Calculated properties

Calculations on Ti5GeSi2 (space group Cmcm) with r2SCAN yield a modulus of rigidity (G) of 99 GPa and an E of 241 GPa.

Calculations on monoclinic Sr2CdWO6 with r2SCAN yield a mass density of 6.90 g/cm³, a formation energy with respect to competing phases of -6 meV/atom and an atomisation energy per atom of 5.60 eV/atom.

Calculations on cubic Dy4PdGa12 intermetallic (space group Im-3m) with r2SCAN yield a mass density of 8.46 g/cm³, a formation energy with respect to competing phases of -11 meV/atom and an electronic density of states at the Fermi level N(E_F) of 0.18 per eV per atom.

Calculations on trigonal silver chromium oxide Ag2CrO2 (space group P-3m1) with r2SCAN (remark: without scattering by electrons or spins; metallic, and in good metals electrons carry most of the heat; the lattice part leaves out scattering by electrons, so may be too high) yield a r2SCAN phonon thermal conductivity in the a direction at 300 K from Boltzmann transport theory of 18.74 W/(m·K), a b-axis lattice thermal conductivity at 300 K from the Boltzmann transport equation with r2SCAN of 18.74 W/(m·K), a c-axis lattice thermal conductivity at 300 K from the Boltzmann transport equation with r2SCAN of 3.80 W/(m·K), a κ_L (avg., isotopically pure, 300 K, r2SCAN-BTE) of 13.91 W/(m·K) and a LTC in the direction of easiest heat flow at 300 K from the phonon Boltzmann equation at the r2SCAN level of 18.74 W/(m·K).